Calculated properties

Q: What does LAK on r2SCAN geometries give for a Zn atom (bonded to 4 O; 3.09 Å from the defect) at interstitial H (charge -1; as H on metal; nearest metals Ga at 1.6 Å, Zn at 2.0 Å, Ga at 2.6 Å, Zn at 3.1 Å and In at 3.2 Å) in low-density a-InGaZnO4 (ρ = 5.53 g/cm³) (remark: such values missed their lab check; a learned potential made the glass; usually not the lowest form at this charge)?
A: The quadrupole coupling C_Q of ⁶⁷Zn is 19.1 MHz.